compound	theory	remark	result
oxygen on Ni(111)	r²SCAN (our DFT code, four layers)	-	O adsorption energy at 1/4 ML -2.61 eV; O adsorption energy from 1/4 to 1/2 ML -1.65 eV; O adsorption energy from 1/2 to 1 ML -0.0458 eV; change in work function at 1/4 ML 0.90 eV; upright O vibration at 1/4 ML 512 cm⁻¹
O adsorbed on monolayer Pd on Au(111)	PET-MAD (a learned potential)	-	O adsorption energy at 1/4 ML -2.48 eV; O adsorption energy from 1/4 to 1/2 ML -1.86 eV; O adsorption energy from 1/2 to 1 ML -0.748 eV; upright O vibration at 1/4 ML 407 cm⁻¹
O adsorbed on monolayer Ni on Zn/Cu(111) under -2% strain	r²SCAN (our DFT code)	-	O adsorption energy at 1/4 ML -2.55 eV; O adsorption energy from 1/4 to 1/2 ML -1.63 eV; O adsorption energy from 1/2 to 1 ML 0.0382 eV; change in work function at 1/4 ML 0.68 eV; upright O vibration at 1/4 ML 478 cm⁻¹
O/Nb(110) (ε = +5%)	BEEF-vdW (Quantum ESPRESSO, free layers: 2, layers: 4)	-	O adsorption energy at 1/4 ML -4.87 eV; change in work function at 1/4 ML -0.07 eV
O/Os(0001) (ε = +8%)	r²SCAN (VASP, four layers)	-	O adsorption energy at 1/4 ML -3.32 eV; O adsorption energy from 1/4 to 1/2 ML -2.39 eV; O adsorption energy from 1/2 to 1 ML -1.52 eV; change in work function at 1/4 ML 0.035 eV; upright O vibration at 1/4 ML 363 cm⁻¹
oxygen on a monolayer of Al on Pt on Al(111) at +5% strain	PET-MAD (a learned potential)	-	O adsorption energy at 1/4 ML -5.49 eV; O adsorption energy from 1/4 to 1/2 ML -5.89 eV; O adsorption energy from 1/2 to 1 ML -7.01 eV; upright O vibration at 1/4 ML 347 cm⁻¹
chemisorbed oxygen on Pt/Ir(111) capped with one monolayer of Ir	the mean of r²SCAN and BEEF-vdW	-	O adsorption energy at 1/4 ML -1.95 eV; O adsorption energy from 1/4 to 1/2 ML -1.49 eV; O adsorption energy from 1/2 to 1 ML -0.391 eV; change in work function at 1/4 ML 0.19 eV; upright O vibration at 1/4 ML 509 cm⁻¹; energy of swapping the top two layers under oxygen 0.071 eV/atom
O/Pd(111) (ε = +1%)	r²SCAN (our DFT code)	-	O adsorption energy at 1/4 ML -1.54 eV; change in work function at 1/4 ML 0.55 eV
O/Ir(111) (ε = +2.8%)	BEEF-vdW (VASP, free layers: 2, layers: 4)	-	O adsorption energy at 1/4 ML -1.76 eV; change in work function at 1/4 ML 0.06 eV; upright O vibration at 1/4 ML 416 cm⁻¹
adsorbed oxygen on a single-layer Co skin on Ni(111) (slab strained by +3.6%)	r²SCAN (our DFT code, four layers)	-	O adsorption energy at 1/4 ML -3.08 eV; change in work function at 1/4 ML 0.32 eV
adsorbed oxygen on a single-layer Cu skin on Ru(0001) (slab strained by +3.8%)	PET-MAD (a learned potential)	-	O adsorption energy at 1/4 ML -2.99 eV; O adsorption energy from 1/4 to 1/2 ML -2.16 eV; O adsorption energy from 1/2 to 1 ML -0.912 eV; upright O vibration at 1/4 ML 349 cm⁻¹
O/Al(111) (ε = +3%)	r²SCAN (our DFT code, free layers: 2, k points: 12, layers: 4)	-	O adsorption energy at 1/4 ML -4.65 eV; O adsorption energy from 1/4 to 1/2 ML -5.14 eV; change in work function at 1/4 ML -0.11 eV; upright O vibration at 1/4 ML 385 cm⁻¹
oxygen on a monolayer of Re on Mo(110) at -2% strain	PET-MAD (a learned potential)	-	O adsorption energy at 1/4 ML -4.02 eV; O adsorption energy from 1/4 to 1/2 ML -4.06 eV; O adsorption energy from 1/2 to 1 ML -3.45 eV; upright O vibration at 1/4 ML 499 cm⁻¹
oxygen on a monolayer of V on Ru on Os(0001)	PET-MAD (a learned potential)	-	O adsorption energy at 1/4 ML -6.71 eV; O adsorption energy from 1/4 to 1/2 ML -6.17 eV; O adsorption energy from 1/2 to 1 ML -5.35 eV; upright O vibration at 1/4 ML 520 cm⁻¹
oxygen on Rh(111) at +2% strain	RPA (VASP, free layers: 2, layers: 4)	-	O adsorption energy at 1/4 ML -2.06 eV
O/Lu(0001) (ε = +3%)	PET-MAD (a learned potential)	-	O adsorption energy at 1/4 ML -7.51 eV; O adsorption energy from 1/4 to 1/2 ML -7.38 eV; O adsorption energy from 1/2 to 1 ML -7.37 eV; upright O vibration at 1/4 ML 253 cm⁻¹
O/W/V/W(110) at -4.9% strain	PET-MAD (a learned potential)	-	O adsorption energy at 1/4 ML -4.87 eV; O adsorption energy from 1/4 to 1/2 ML -4.66 eV; O adsorption energy from 1/2 to 1 ML -4.07 eV; upright O vibration at 1/4 ML 543 cm⁻¹
-4.2% strained Ir/Ir/Os(0001) slab with adsorbed O atoms	PET-MAD (a learned potential)	-	O adsorption energy at 1/4 ML -2.76 eV; O adsorption energy from 1/4 to 1/2 ML -2.23 eV; O adsorption energy from 1/2 to 1 ML -0.562 eV; upright O vibration at 1/4 ML 556 cm⁻¹
oxygen on Be(0001)	the mean of r²SCAN and BEEF-vdW	the structure didn't stay intact	O adsorption energy at 1/4 ML -3.93 eV; O adsorption energy from 1/4 to 1/2 ML -3.74 eV; O adsorption energy from 1/2 to 1 ML -1.54 eV; change in work function at 1/4 ML 0.25 eV; upright O vibration at 1/4 ML 485 cm⁻¹; energy of swapping the top two layers under oxygen 0.00 eV/atom
oxygen on a monolayer of Mo on Pt(111) at +7% strain	PET-MAD (a learned potential)	-	O adsorption energy at 1/4 ML -6.09 eV; O adsorption energy from 1/4 to 1/2 ML -5.82 eV; O adsorption energy from 1/2 to 1 ML -4.95 eV; upright O vibration at 1/4 ML 480 cm⁻¹
O adsorbed on monolayer Re on Ir/Pd(111) under -4.9% strain	r²SCAN (VASP, four layers)	-	O adsorption energy at 1/4 ML -3.15 eV; O adsorption energy from 1/4 to 1/2 ML -3.07 eV; O adsorption energy from 1/2 to 1 ML -2.80 eV; change in work function at 1/4 ML 0.04 eV; upright O vibration at 1/4 ML 591 cm⁻¹
O* on Ti(0001)	r²SCAN (our DFT code, free layers: 2, layers: 4)	-	O adsorption energy at 1/4 ML -6.38 eV; upright O vibration at 1/4 ML 475 cm⁻¹
O/Re/Ir/Re(0001) at -1% strain	the mean of r²SCAN and BEEF-vdW	-	O adsorption energy at 1/4 ML -3.49 eV; upright O vibration at 1/4 ML 541 cm⁻¹; energy of swapping the top two layers under oxygen 0.59 eV/atom
adsorbed oxygen on a single-layer Co skin on Pt(111) (slab strained by -4%)	BEEF-vdW (Quantum ESPRESSO)	-	O adsorption energy at 1/4 ML -2.80 eV; O adsorption energy from 1/4 to 1/2 ML -2.02 eV; O adsorption energy from 1/2 to 1 ML -1.55 eV; change in work function at 1/4 ML 0.54 eV